First-principles data

Calculations on the dissociation of rearranged IrH<sub>2</sub>F<sub>2</sub>⁺ into IrHF<sub>2</sub> and H⁺ in the gas phase with ωB97M-V//ωB97X-D3(BJ) (remark: not checked against measurements) yield a ΔE of dissociation at 0 K of 6.56 eV.

Calculations on an O atom (neighbours Ga at 1.87 Å (which has 5 O), In at 2.10 Å (5 O), In at 2.12 Å (4 O); 2.5 Å from the defect) at an O vacancy holding two H (charge 0; as two H on metals; the missing O was bonded to 3 In and 1 Zn; nearest metals Zn at 1.9 Å, In at 2.2 Å, In at 2.2 Å, In at 2.3 Å and Ga at 3.1 Å) in a-InGaZnO<sub>4</sub> cooled at a rate of 3 × 10¹² K/s with HSE06 on r²SCAN geometries (remark: such values missed their lab check; a learned potential made the glass) yield a ¹⁷O quadrupole coupling C_Q (eQV_zz/h) of 5.18 MHz and an electric-field-gradient (EFG) asymmetry η of 0.32.